Li2ZnSiSe2Te2 (C2) by PET-MAD-S 1.6+D3(BJ) (machine-learned potential) -> B<sub>0</sub> 37 GPa
SnGe14Si (P3m1) by PET-OMAD-S (machine-learned potential) -> B<sub>0</sub> 60 GPa
Cu<sub>2</sub>NiCo (R3m, no. 160) by EAM (force field) -> B<sub>0</sub> 141 GPa
Ru<sub>5</sub>Nb<sub>2</sub>Ti<sub>3</sub> (P2/m, no. 10) by PET-OMAD-S (machine-learned potential) -> B<sub>0</sub> 219 GPa
NiMnS<sub>4</sub> (C2/m, no. 12) by rVV10 -> B<sub>0</sub> 51 GPa
Sn<sub>8</sub>PtCo (C222, no. 21) by MACE-MPA-0 (machine-learned potential) -> B<sub>0</sub> 63 GPa
GaFe<sub>6</sub>Si (P4/mmm, no. 123) by DFT (PBEsol) -> B<sub>0</sub> 214 GPa
TeS (C2, no. 5) by PET-OMAD-S+D3(BJ) (machine-learned potential) (remark: doubtful: it relaxed to a cell whose proportions differ from the given one's by over 8%) -> B<sub>0</sub> 33 GPa
Cu<sub>2</sub>Ti (P6<sub>3</sub>/mmc, no. 194) by EAM (force field) -> B<sub>0</sub> 125 GPa
Co<sub>2</sub>RuScC (P4/mmm, no. 123) by DFT (PBEsol) -> B<sub>0</sub> 239 GPa
BiAg<sub>2</sub>SbF<sub>8</sub> (I4/mmm, no. 139) by r2SCAN meta-GGA -> B<sub>0</sub> 85 GPa
MgCa<sub>2</sub>AsSb (Cmc2<sub>1</sub>, no. 36) by DFT (PBEsol) -> B<sub>0</sub> 42 GPa